Simulation summary

[transition-state theory on optB88-vdW//r2SCAN+rVV10] aminated monoclinic HfO2(001), with 3.8 bridging NH2 and 3.8 bridging OH per nm², reaction Hf(NMe2)4 → HfC8H24N4(H)* (in which the surface's O-H bond parts, with what it took from the surface in brackets; Hf(NMe2)4 = tetrakis(dimethylamido)hafnium), 1.06 nm² cell, gas at 10 Pa (remark: r2SCAN+rVV10 missed its lab check on sticking probabilities; crowded by its periodic images; the slab has a lower form; with estimated vibrations): log10 of the rate constant of the reaction from the adsorbed state in s⁻¹ (250 °C) = 11.8
[transition-state theory on rev-vdW-DF2//r2SCAN+rVV10] clean TiN (100) facet, reaction 2 PC4H10O3* → PC4H10O2* + PC4H9O3* + HO* at a full inhibitor layer of butylphosphonic acid (bound by BuPO3H2 → PC4H10O3* + ½ H2; 5.6 per nm²), 1.78 nm² cell (remark: r2SCAN+rVV10 missed its lab check on layers' densities and losses; faster ways of decomposing weren't searched; other bonds change too; the product can fall back, so it assumes a further step that takes 1 s; the products may lie far above their lowest places; with estimated vibrations): log10 of the net rate per site in s⁻¹, ignoring competing reactions (150 °C) = -29.6, log10 of the net rate per site in s⁻¹, ignoring competing reactions (250 °C) = -24.0, log10 of the net rate per site in s⁻¹, ignoring competing reactions (350 °C) = -20.2, log10 of the net rate per site in s⁻¹, ignoring competing reactions (450 °C) = -17.4
[optB88-vdW//r2SCAN+rVV10] Cu(100) (clean surface), reaction [C4H9S]* + Ru(EtCp)2 → EtCp* + [C4H9S]Ru(EtCp) (Ru(EtCp)2 = bis(ethylcyclopentadienyl)ruthenium) at a full inhibitor layer of butanethiol (bound by BuSH → C4H9S* + ½ H2; 5.9 per nm²), 1.01 nm² cell (remark: not checked against measurements; a surface atom is drawn up, over an unknown barrier; an inhibitor lifts off the surface, over an unknown barrier; from a constrained structure, not a true saddle): transition-state energy (relative to the separated reactants) = 3.60 eV
[r2SCAN+rVV10] W(110) (clean surface), reaction MoO2(acac)2 → MoO(acac)2* + O* (MoO2(acac)2 = bis(acetylacetonato)dioxomolybdenum) at a full inhibitor layer of aniline (bound by aniline → C6H6N* + ½ H2; 2.7 per nm²), 1.48 nm² cell (remark: not checked against measurements): reaction energy (from the separated reactants to the adsorbed products) = -3.25 eV
[transition-state theory on r2SCAN+rVV10] bare Ru(0001), reaction HfCp(NMe2)3 → Hf(C5H5)(NMe2)2* + NMe2* (HfCp(NMe2)3 = (cyclopentadienyl)tris(dimethylamido)hafnium) at a full inhibitor layer of butyltrihydroxysilane (bound by Si(nBu)(OH)3 → SiC4H11O3* + ½ H2; 5.1 per nm²), less one molecule per cell,, 1.57 nm² cell, gas at 10 Pa (remark: not checked against measurements; from a constrained structure, not a true saddle; the final products' energy is unknown; the reference layer relaxed to a lower form; with estimated vibrations): log10 of the net rate per site in s⁻¹, ignoring competing reactions (150 °C) = -54.5, log10 of the net rate per site in s⁻¹, ignoring competing reactions (250 °C) = -45.4, log10 of the net rate per site in s⁻¹, ignoring competing reactions (350 °C) = -39.2
[transition-state theory on optB88-vdW//r2SCAN+rVV10] amorphous Al2O3 with 7.2×10¹⁴ OH/cm², reaction ZnEt2 → ZnEt* + Et* (ZnEt2 = diethylzinc), 1.11 nm² cell, gas at 10 Pa (remark: r2SCAN+rVV10 missed its lab check on sticking probabilities; an approximate top, which may be no true saddle; one patch of a glass that a learned potential made; other bonds change too; the product can fall back, so it assumes a further step that takes 1 s; the slab has a lower form; with estimated vibrations): log10 of the net rate per site in s⁻¹, ignoring competing reactions (150 °C) = -13.4, log10 of the net rate per site in s⁻¹, ignoring competing reactions (250 °C) = -13.5, log10 of the net rate per site in s⁻¹, ignoring competing reactions (350 °C) = -13.6, log10 of the net rate per site in s⁻¹, ignoring competing reactions (450 °C) = -13.6
[rev-vdW-DF2//r2SCAN+rVV10] (101) face of α-cristobalite (SiO2) bearing 4.9 single silanol groups per square nanometer, tricarbonyl(trimethylenemethane)ruthenium adsorbed on a full inhibitor layer of (dimethylamino)trimethylsilane (bound by SiMe3(NMe2) + H* → SiC3H9* + C2H7N; 2.5 per nm²), 1.63 nm² cell (remark: not checked against measurements): molecular adsorption energy (negative if bound) = -0.40 eV
[rev-vdW-DF2//r2SCAN+rVV10] Mo(110) (clean surface), reaction MoO2Cl2 → MoO2Cl* + Cl* at a full inhibitor layer of pinacolborane (bound by HBpin → BC6H12O2* + ½ H2; 2.6 per nm²), 1.54 nm² cell (remark: not checked against measurements; the top may be a constrained point on the way into the layer): transition-state energy (relative to the separated reactants) = 0.56 eV
[optB88-vdW//r2SCAN+rVV10] amorphous MoO3 surface bearing 4.1 OH groups per square nanometer, a model of the native oxide on Mo metal, reaction O-[C4H12NSi]* + HfCl4 → O-HfCl3* + [C4H12NSi]Cl at a full inhibitor layer of bis(dimethylamino)dimethylsilane (bound by SiMe2(NMe2)2 + H* → SiC4H12N* + C2H7N; 2.0 per nm²), 1.46 nm² cell (remark: not checked against measurements; one patch of a glass that a learned potential made): reaction energy (from the separated reactants to the adsorbed products) = -0.69 eV, reaction energy (from the separated reactants to the separated products) = 0.52 eV